DFT results

NaH₂SI (#51) by r2SCAN+rVV10 → hole density-of-states effective mass 3.7 m0, effective density of states in the valence band at 300 K 1.8e+20 cm^-3, VB1–VB2 splitting 0.00 eV
CaWO₄·2H₂O (#15) by r2SCAN+rVV10 → hole density-of-states effective mass 13 m0, effective density of states in the valence band at 300 K 1.2e+21 cm^-3, VB1–VB2 splitting 0.00 eV
ordered ZnBr₀.₅Cl₁.₅ (#25) by r2SCAN+rVV10 → hole density-of-states effective mass 3.8 m0, effective density of states in the valence band at 300 K 1.9e+20 cm^-3, VB1–VB2 splitting 0.74 eV
MgIn₂S₄ (#2) by r2SCAN+rVV10 → hole density-of-states effective mass 7.3 m0, effective density of states in the valence band at 300 K 5e+20 cm^-3, VB1–VB2 splitting 0.00 eV
SnI₂ (#12) by r2SCAN+rVV10 → hole density-of-states effective mass 1.1 m0, effective density of states in the valence band at 300 K 2.8e+19 cm^-3, VB1–VB2 splitting 0.58 eV
GeSbSe (C2/m) by r2SCAN+rVV10 → hole density-of-states effective mass 0.54 m0, effective density of states in the valence band at 300 K 1e+19 cm^-3, VB1–VB2 splitting 0.48 eV
CuC₄N₂H₄Cl₂ (#12) by r2SCAN+rVV10 → hole density-of-states effective mass 6.8 m0, effective density of states in the valence band at 300 K 4.5e+20 cm^-3, energy offset ΔE to the next same-spin valence band 0.02 eV
MgPSe2S (C2/m) by r2SCAN+rVV10 → hole density-of-states effective mass 2.0 m0, effective density of states in the valence band at 300 K 7.1e+19 cm^-3, VB1–VB2 splitting 0.26 eV
CrPSe₄ (#12) by r2SCAN+rVV10 → hole density-of-states effective mass 1.5 m0, effective density of states in the valence band at 300 K 4.7e+19 cm^-3, energy offset ΔE to the next same-spin valence band 0.04 eV
AuPS₂ (#6) by r2SCAN+rVV10 → hole density-of-states effective mass 3.4 m0, effective density of states in the valence band at 300 K 1.6e+20 cm^-3, VB1–VB2 splitting 1.20 eV
NaScGe₂Cl₈ (#2) by r2SCAN+rVV10 → hole density-of-states effective mass 2.2 m0, effective density of states in the valence band at 300 K 8.4e+19 cm^-3, VB1–VB2 splitting 0.08 eV
PbLaO₂(NO₃) (#8) by r2SCAN+rVV10 → hole density-of-states effective mass 2.9 m0, effective density of states in the valence band at 300 K 1.3e+20 cm^-3, VB1–VB2 splitting 0.74 eV
HgCdAsBr (#51) by r2SCAN+rVV10 → hole density-of-states effective mass 2.3 m0, effective density of states in the valence band at 300 K 8.7e+19 cm^-3, VB1–VB2 splitting 0.00 eV
In(TeO₃)Br (#14) by r2SCAN+rVV10 → hole density-of-states effective mass 4.9 m0, effective density of states in the valence band at 300 K 2.7e+20 cm^-3, VB1–VB2 splitting 0.04 eV
CaSc2I6 (P-1) by r2SCAN+rVV10 → hole density-of-states effective mass 7.6 m0, effective density of states in the valence band at 300 K 5.2e+20 cm^-3, energy offset ΔE to the next same-spin valence band 0.11 eV
CuInF₆ (#12) by r2SCAN+rVV10 → hole density-of-states effective mass 14 m0, effective density of states in the valence band at 300 K 1.3e+21 cm^-3, energy offset ΔE to the next same-spin valence band 0.00 eV
SrPd₂F₆ (#12) by r2SCAN+rVV10 → hole density-of-states effective mass 21 m0, effective density of states in the valence band at 300 K 2.4e+21 cm^-3, VB1–VB2 splitting 0.00 eV
C₇H₄O₃Pb (#14) by r2SCAN+rVV10 → hole density-of-states effective mass 4.7 m0, effective density of states in the valence band at 300 K 2.5e+20 cm^-3, VB1–VB2 splitting 0.00 eV
Ca2ICl3 (C2/m) by r2SCAN+rVV10 → hole density-of-states effective mass 5.0 m0, effective density of states in the valence band at 300 K 2.8e+20 cm^-3, VB1–VB2 splitting 0.01 eV
C₁₂H₁₂CdI₂N₆ (#2) by r2SCAN+rVV10 → hole density-of-states effective mass 3.0 m0, effective density of states in the valence band at 300 K 1.3e+20 cm^-3, VB1–VB2 splitting 0.37 eV
Fr₂LiAlP₂ (#72) by r2SCAN+rVV10 → hole density-of-states effective mass 5.1 m0, effective density of states in the valence band at 300 K 2.9e+20 cm^-3, VB1–VB2 splitting 0.32 eV
Ge2SiAs3 (C2/m) by r2SCAN+rVV10 → hole density-of-states effective mass 1.8 m0, effective density of states in the valence band at 300 K 6.1e+19 cm^-3, VB1–VB2 splitting 0.33 eV
FeScO2Br2 (Pmm2) by r2SCAN+U+rVV10 → hole density-of-states effective mass 6.7 m0, effective density of states in the valence band at 300 K 4.4e+20 cm^-3, energy offset ΔE to the next same-spin valence band 0.00 eV
LiTlO (#59) by r2SCAN+rVV10 → hole density-of-states effective mass 3.7 m0, effective density of states in the valence band at 300 K 1.8e+20 cm^-3, VB1–VB2 splitting 0.00 eV